Calculated properties

When MnNiSTe (P3m1) is calculated with revTPSS (remark: doubtful: it includes the strain energy of another functional's geometry), the ΔE$_f$ is -0.2 eV atom⁻¹.